the removal of one chlorine atom from an isolated SiCl(NCO) molecule to leave Si(NCO) was studied in CCSD(T)//ωB97X-D3(BJ) (remark: not checked against measurements), where its dissociation energy at 0 K equals 4.42 eV.

the gas-phase dissociation InCl2(StBu) → InCl2 + StBu was studied in PBE0-D3(BJ)//ωB97X-D3(BJ) (remark: not checked against measurements), where its dissociation energy at 0 K equals 2.84 eV.

the reaction (SiCl$_{3}$)$_{2}$O(g) → SiCl$_{3}$O(g) + SiCl$_{3}$(g) (parent molecule: hexachlorodisiloxane) was studied in r2SCAN-D4//ωB97X-D3(BJ) (remark: not checked against measurements), where its dissociation energy at 0 K equals 5.55 eV.

the removal of one hydrogen atom from an isolated CHBrI molecule to leave CBrI was studied in ωB97M-V//ωB97X-D3(BJ) (remark: not checked against measurements), where its dissociation energy at 0 K equals 3.83 eV.

Within r2SCAN-D4//ωB97X-D3(BJ), the removal of one bromine atom from an isolated MnOBr$_{2}$ molecule to leave MnOBr (remark: not checked against measurements) is found to have a dissociation energy at 0 K of 2.99 eV.

the gas-phase dissociation Mg(NMe2) → Mg + NMe2 was studied in r2SCAN-D4//ωB97X-D3(BJ) (remark: not checked against measurements), where its dissociation energy at 0 K equals 1.34 eV.

Within r2SCAN-D4//ωB97X-D3(BJ), the removal of one fluorine atom from an isolated SiHF$_{3}$ molecule to leave SiHF$_{2}$ (remark: not checked against measurements) is found to have a dissociation energy at 0 K of 6.83 eV.

the reaction IrO(OH)$_{2}$(g) → IrO(OH)(g) + OH(g) was studied in CCSD(T)//ωB97X-D3(BJ) (remark: not checked against measurements), where its dissociation energy at 0 K equals 2.75 eV.

Within ωB97M-V//ωB97X-D3(BJ), the reaction Si$_{3}$Cl$_{8}$(g) → Si(SiCl$_{3}$)Cl$_{2}$(g) + SiCl$_{3}$(g) (parent molecule: octachlorotrisilane) (remark: not checked against measurements) is found to have a dissociation energy at 0 K of 3.25 eV.

the gas-phase dissociation Ni(CO)2(CNMe) → Ni(CO)(CNMe) + CO (CNMe: methyl isocyanide) was studied in B2GP-PLYP-D3(BJ)//ωB97X-D3(BJ) (remark: not checked against measurements), where its dissociation energy at 0 K equals 1.74 eV.

the gas-phase dissociation SiHMe2 → SiMe2 + H was studied in B2GP-PLYP-D3(BJ)//ωB97X-D3(BJ) (remark: not checked against measurements), where its dissociation energy at 0 K equals 2.81 eV.

Within ωB97M-V//ωB97X-D3(BJ), the gas-phase dissociation InH3(SMe2) → InH2(SMe2) + H (remark: not checked against measurements) is found to have a dissociation energy at 0 K of 3.15 eV.

the reaction GaCl$_{2}$(NSi$_{2}$H$_{6}$)(g) → GaCl$_{2}$(g) + NSi$_{2}$H$_{6}$(g) was studied in ωB97M-V//ωB97X-D3(BJ) (remark: not checked against measurements), where its dissociation energy at 0 K equals 3.89 eV.

the reaction W(NH$_{2}$)$_{2}$(g) → W(NH$_{2}$)(g) + NH$_{2}$(g) was studied in ωB97M-V//ωB97X-D3(BJ) (remark: not checked against measurements; a ground state's spin is unsure), where its dissociation energy at 0 K equals 3.84 eV.

Within ωB97M-V//ωB97X-D3(BJ), the removal of one hydrogen atom from an isolated C$_{3}$H$_{6}$ molecule to leave CH$_{3}$CCH$_{2}$ (parent molecule: propene) (remark: not checked against measurements) is found to have a dissociation energy at 0 K of 4.56 eV.

Within PBE0-D3(BJ)//ωB97X-D3(BJ), bond breaking in a free PdI molecule to give neutral Pd and I atoms (remark: not checked against measurements; includes a large, rough spin-orbit shift) is found to have a dissociation energy at 0 K of 2.20 eV.

Ga–OAc bond cleavage in gas-phase Ga(OAc) was studied in r2SCAN-D4//ωB97X-D3(BJ) (remark: not checked against measurements), where its dissociation energy at 0 K equals 4.42 eV.

Within r2SCAN-D4//ωB97X-D3(BJ), the gas-phase dissociation SeCl(OMe) → SeCl + OCH3 (remark: not checked against measurements) is found to have a dissociation energy at 0 K of 2.17 eV.

Within PBE0-D3(BJ)//ωB97X-D3(BJ), Ru–OAc bond cleavage in gas-phase Ru(OAc) (remark: not checked against measurements; an atom's spin-orbit lowering may be too small) is found to have a dissociation energy at 0 K of 3.42 eV.

Within B2GP-PLYP-D3(BJ)//ωB97X-D3(BJ), the gas-phase dissociation Bi(OMe)2 → Bi(OMe) + OCH3 (remark: not checked against measurements) is found to have a dissociation energy at 0 K of 2.24 eV.

the gas-phase dissociation FeCpCl(CO)2 → FeCpCl(CO) + CO was studied in ωB97M-V//ωB97X-D3(BJ) (remark: not checked against measurements; a ground state's spin is unsure), where its dissociation energy at 0 K equals 0.79 eV.

Within r2SCAN-D4//ωB97X-D3(BJ), the gas-phase dissociation AlMe(NiPr2) → Al(NiPr2) + CH3 (remark: not checked against measurements) is found to have a dissociation energy at 0 K of 1.74 eV.

the reaction ZnCl$_{2}$(OH$_{2}$)(g) → ZnCl$_{2}$(g) + H$_{2}$O(g) was studied in r2SCAN-D4//ωB97X-D3(BJ) (remark: not checked against measurements), where its dissociation energy at 0 K equals 0.57 eV.

Within r2SCAN-D4//ωB97X-D3(BJ), the gas-phase dissociation ZnH(CF3) → Zn(CF3) + H (remark: not checked against measurements) is found to have a dissociation energy at 0 K of 3.25 eV.